We ran HSE06, corrected for spin-orbit coupling on FHg [I4/mmm] and found that its theoretical electronic band gap is 3.0 eV.